DFT results

Compound; Space group; Functional; Lattice vibrational free energy at 50 K [meV per atom]; Lattice vibrational free energy at 100 K [meV per atom]; Lattice vibrational free energy at 200 K [meV per atom]; Lattice vibrational free energy at 298 K [meV per atom]; Lattice vibrational free energy at 600 K [meV per atom]; Lattice vibrational free energy at 1000 K [meV per atom]
PbCo2(HPO3)3; Cm, no. 8; r²SCAN+U; 112; 110; 101; 85; 8; -143
HgZn2O3 (mercury zinc oxide); Fdd2, no. 43; r²SCAN; 50; 46; 30; 6; -108; -317
CoAl3 intermetallic; Pnma, no. 62; r²SCAN; 48; 47; 37; 17; -82; -271
Ca3PbH2 (calcium lead hydride); Cmcm, no. 63; r²SCAN; 76; 72; 56; 31; -77; -273
alpha-(UO2)2(C2O4)(OH)2·2H2O; -; r²SCAN+rVV10; 146; 145; 136; 122; 50; -90
Cd2P2Se6 (cadmium phosphorus triselenide); R-3, no. 148; r²SCAN+rVV10; 31; 26; 3; -31; -176; -427
Dy(SeO3)Cl; Pnma, no. 62; r²SCAN; 56; 53; 38; 14; -96; -298
rooseveltite (bismuth arsenate); -; r²SCAN; 66; 63; 51; 31; -67; -252
CuSeO4 (copper selenate); P21/m, no. 11; r²SCAN; 72; 70; 60; 43; -44; -214
SrHfO3 (strontium hafnate); R-3, no. 148; r²SCAN; 58; 56; 44; 25; -73; -259
2H-YCuO2; P63/mmc; r²SCAN; 56; 53; 40; 19; -83; -276
CaMg2BiAs (calcium magnesium bismuth arsenide); P3m1, no. 156; r²SCAN+rVV10; 30; 25; 5; -26; -165; -408
AuRhS2; R-3m; r²SCAN; 43; 39; 23; -3; -123; -341
Sr3Al2P4 (strontium aluminum phosphide); C2/c, no. 15; r²SCAN; 39; 36; 20; -6; -127; -346
MoF3 (molybdenum trifluoride); R-3c, no. 167; r²SCAN+U; 53; 51; 38; 18; -85; -278
MnInMoF6; P-31c; r²SCAN+U; 41; 37; 18; -10; -136; -361
orthorhombic barium orthosilicate; -; r²SCAN; 65; 62; 47; 25; -79; -271
YInSe2 (yttrium indium selenide); R3m, no. 160; r²SCAN+rVV10; 18; 11; -19; -61; -233; -521
PrV2O6(IO3); Pbcm; r²SCAN; 70; 69; 58; 40; -49; -223
Li3CrO4 (lithium chromate(V)); P212121, no. 19; r²SCAN+U; 77; 76; 69; 56; -18; -171
Lu2CdS4 (lutetium cadmium sulfide); Fd-3m, no. 227; r²SCAN; 33; 29; 10; -20; -153; -389
Sn2SiS4; P21/c, no. 14; r²SCAN+rVV10; 39; 34; 14; -16; -148; -382
Co2SiO4; Pnma; r²SCAN+U; 78; 77; 69; 55; -22; -178
EuI2 (europium(II) iodide); Pnma, no. 62; r²SCAN+rVV10; 12; 1; -35; -84; -278; -596
MgH4S2I2; Cmm2, no. 35; r²SCAN+rVV10; 113; 109; 91; 66; -45; -241
ZnCoSnO4; Imma; r²SCAN+U; 64; 63; 54; 38; -48; -218
γ-aluminum hydride; -; r²SCAN; 171; 171; 168; 161; 122; 30
Cu2HgSnTe3Se; Cm, no. 8; r²SCAN+rVV10; 20; 12; -17; -57; -226; -509
InSnTe3 (indium tin telluride); C2/m, no. 12; r²SCAN+rVV10; 14; 5; -29; -75; -260; -567
Li4UO5 (lithium uranium oxide); I4/m, no. 87; r²SCAN; 62; 61; 53; 37; -49; -220
Nb7Ni6; R-3m; r²SCAN; 34; 31; 15; -12; -136; -360
CrMoSiO6; P42nm, no. 102; r²SCAN+U; 87; 86; 82; 72; 10; -125